Computed values

Crystal, Space group, Functional, Shear modulus of elasticity [GPa], Young's modulus (Y) [GPa], Poisson ratio, ρ [g/cm³], Inverse volume compressibility [GPa], Universal anisotropy index A^U
monoclinic Sn3MgBa3, No. 12, r²SCAN, 20.8, 51.2, 0.23, 5.11, 31.5, 0.31